Calculated properties

DFT (r2SCAN) predicts that IrAsSe in #29 has an average Bader charge of Ir of -0.04 e, an average Bader charge of As of 0.29 e and an average Bader charge of Se of -0.25 e.

DFT (r2SCAN) predicts that intermetallic ScHf3 in #194 has an average Bader charge of Sc of 1.27 e and an average Bader charge of Hf of -0.42 e.

r2SCAN+rVV10 gives rubidium potassium thallium iodide (Rb2KTlI4) in #10 an average Bader charge of Rb of 0.82 e, an average Bader charge of K of 0.83 e, an average Bader charge of Tl of 0.60 e and an average Bader charge of I of -0.77 e.

r2SCAN+rVV10 gives barium europium magnesium arsenide (BaEuMgAs2) in #36 an average Bader charge of Ba of 1.32 e, an average Bader charge of Eu of 1.28 e, an average Bader charge of Mg of 1.54 e and an average Bader charge of As of -2.07 e.